## tetragonal AgCuGaInTe4 in I-4
r²SCAN and r²SCAN+rVV10 results
ε(0): 13.0

## chalcopyrite BeN2Si in I-42d, free holes
r²SCAN + spin-orbit coupling results
Seebeck coefficient at 600 K and a carrier concentration of 1e+18 cm⁻³: 795 μV/K
Seebeck coefficient at 600 K and a carrier concentration of 1e+19 cm⁻³: 596 μV/K
Seebeck coefficient at 600 K and a carrier concentration of 1e+20 cm⁻³: 399 μV/K
Seebeck coefficient at 600 K and a carrier concentration of 1e+21 cm⁻³: 206 μV/K

## SrZnMn(PO4)2 in P-1
HSE06 results
electronic dielectric constant: 2.85
refractive index: 1.69
birefringence: 0.036
reflectance in the transparent region below the gap: 0.066
clamped-ion polarisability: 14.5 Å³ per formula unit

## trigonal In3Ni2 in P-3m1
r²SCAN results
orientation-averaged linear CTE (1000 K): 15.1 ppm/K

## defect chalcopyrite ZnGa2Se4 in I-4
r²SCAN results
remark: signs depend on the cell's orientation
ionic contribution to the Pockels coefficient r41: -0.20 pm/V
ionic contribution to the Pockels coefficient r63: -0.07 pm/V
ionic contribution to the Pockels coefficient r51: 0.11 pm/V
ionic contribution to the Pockels coefficient r13: 0.06 pm/V

## 2H-AsIn, electron carriers
r²SCAN + spin-orbit coupling results
remark: The undoped crystal's own electrons and holes change the coefficient by 10 μV/K or more up to 10¹⁸ per cm³ at 600 K and up to 10¹⁸ at 900 K, and the second set's often at heavier doping and lower temperature too. Those values hang on the gap, and on giving electrons and holes the same relaxation time. r2SCAN usually makes a gap too narrow. HSE06 gives these bands a gap of 0.36 eV
Seebeck coefficient at 600 K and a carrier concentration of 1e+18 cm⁻³: -120 μV/K
Seebeck coefficient at 600 K and a carrier concentration of 1e+19 cm⁻³: -64 μV/K

## IrSbS in Pca21
r²SCAN results
electronic dielectric constant: 14.3
ionic dielectric constant: 4.12
refractive index: 3.78
birefringence: 0.023
reflectance in the transparent region below the gap: 0.339
clamped-ion polarisability: 10.9 Å³ per formula unit

## orthorhombic HfPV in Pnma
r²SCAN results
first moment of the normalized hafnium partial phonon density of states: 137 1/cm
first moment of the normalized vanadium partial phonon density of states: 265 1/cm
first moment of the normalized phosphorus partial phonon density of states: 343 1/cm